Calculated properties

crystal	system	functional	lower bound on the magnitude of the TS imaginary frequency [cm⁻¹]
hydroxylated α-quartz SiO2(0001) (9.7 geminal silanols/nm²)	etch step (*O)2Si(OH)2 + H2O(g) → (*O)Si(OH)3 + *OH (H2O breaking the Si-O back bond, with a neighbouring group of the surface as the proton's relay), 1.44 nm² slab model	r²SCAN+rVV10	571